Calculated properties

Crystal & Symmetry & System & Method & Energy relative to the C222 order [meV/atom] \\
\hline
ordered Hf$_{0.25}$Ti$_{0.75}$O$_2$ & No. 13 & P2/c ordering, 25% unlike pairs & SevenNet-0+D3(BJ) (machine-learned potential) & -2.655 \\
ordered Ga$_{0.5}$Al$_{0.5}$As & No. 5 & - & PET-OMat-S (machine-learned potential) & -0.335 \\